Formula & Space group & Case & Theory & Remark & Result & observed \\
\hline
Pb₄Hf₂ZrNbO₁₂ & I4/mmm, #139 & - & TPSS & doubtful: it includes the strain energy of another functional's geometry & formation energy referenced to the P4/mmm phases of Pb₂HfNbO₆ and Pb₂HfZrO₆ 4.399 meV per atom & - \\
BiSbSe₂Te & R3̄m, #166 & 2D form, 1-layer & PBE+D3(BJ) & - & formation energy from the elements -0.17 eV atom⁻¹ & - \\
Fe₅Ni (112̄0) surface & R3̄m, #166 & d_slab = 7.8 Å & DFT (PBE) & - & computed bandgap energy 0.00 eV & - \\
LuScSbBi & - & (112̄0) thin film, approximately 9 Å thick, with P on the outermost Bi sites & HSEsol & - & computed bandgap energy 0.64 eV & - \\
Fe₄Co (100) surface & C2/m, #12 & d_slab = 17.1 Å & DFT (PBEsol) & - & workfunction 4.26 eV & - \\
Al₂O₃ & R3̄, #148 & In replacing Al (site 1 of 3), sublattice concentration 1/16 & DFT-LDA & - & substitution energy 5.14 eV & - \\
Hf₂PtNiSn₂ (112̄0) surface & R3m, #160 & d_slab = 6.6 Å & PW91 & - & workfunction 4.12 eV & - \\
double perovskite LiLa₂RuO₆ (010) surface & - & d_slab = 11.6 Å & r2SCAN+D3(BJ)-ATM & not the ground state; doubtful: it includes the strain energy of another functional's geometry & surface energy 1.43 J/m² & - \\
Mg₂H₂O₃ & P3̄m1, #164 & F replacing O (6-fold site), sublattice concentration 1/12 & r2SCAN+D3(BJ) & - & a-axis length 3.064 Å; lattice parameter c 8.796 Å; avg. dopant–NN distance (6 neighbors) 2.251 Å; relative change in mean atomic volume 24.34 % & - \\
Zn₃Si₂GeN₆ & C2/m, #12 & - & DFT-LDA & doubtful: it includes the strain energy of another functional's geometry & formation energy from the elements -0.47 eV atom⁻¹ & - \\
PdNiSi2 & Pmc21 & neutral O interstitial, 32-atom cell, from the pure elements & DFT-LDA & doubtful: it includes the strain energy of another functional's geometry & E_form -1.09 eV & - \\
MoN & P6₃/mmc, #194 & O replacing N, sublattice concentration 1/16 & DFT (PBE) & - & D(E) averaged from about 0.4 eV below to about 0.4 eV above EF 0.441 states/eV per atom & - \\
In₂GaAlO₆ & R3̄, #148 & - & SevenNet-0+D3(BJ) (machine-learned potential) & without LO-TO splitting & highest optical phonon frequency at Γ 655 cm^-1 & - \\
Ti₂SiO₆ & C2, #5 & - & DFT (PBE) & - & theoretical density 2.257 g/cc; average nearest-neighbor distance 1.717 Å; a-axis length 9.409 Å; unit-cell parameter b 5.648 Å; lattice parameter c 6.085 Å; conventional unit-cell parameter β 90.35 ° & - \\
In₂NAs & P3m1, #156 & - & PBE+D3 & - & D(E) averaged from about 0.2 eV below to about 0.2 eV above EF 0.194 states/eV per atom & - \\
C & R3̄m, #166 & - & LAK & - & computed bandgap energy 0.00 eV & C (diamond, Fd-3m): band gap = 5.3 eV (0 K) \\
GeSi5N8 & I-4 & Bi substituting for Si (site 2 of 2), 1 in 20 & PBE+D3 & - & computed largest Eg near the Fermi energy 1.865 eV; computed HOMO-LUMO energy gap ΔEHL 0.308 eV & - \\
fcc Pd (111) surface & - & d_slab = 13.4 Å & DFT (PBE) & - & surface energy 1.40 J/m² & Pd (fcc, Fm-3m): mean surface energy = 2.1 J/m² \\
Hf₃Ti₂Ga₃ & P6₃/mcm, #193 & neutral antisite Ti on the Ga sublattice, 32-atom supercell, elemental reference states & DFT-LDA & - & E_form 1.61 eV & - \\
In₃Se₂S & Cm, #8 & 2D form, 1-layer & PBE+D3(BJ) & - & conduction band minimum below the vacuum level 4.40 eV & - \\
Sc2GaAlSe6 & R3 & - & PET-OMAD-S (machine-learned potential) & - & average volume per atom 22.3 Å^3/atom & - \\
TiMoSe₂Te₂ & P3m1, #156 & - & r2SCAN meta-GGA & - & D(E) averaged from about 0.4 eV below to about 0.4 eV above EF 0.304 states/eV per atom & - \\
ordered In₀.₅Ga₀.₅Se & P3m1, #156 & 2D form, 2-layer-thick film & PBE+D3(BJ) & - & computed bandgap energy 1.05 eV & - \\
PtCu4 & Immm & (001) surface, 13.2 Å film & r2SCAN meta-GGA & - & D(E) averaged from about 0.2 eV below to about 0.2 eV above EF 0.388 states/eV per atom & - \\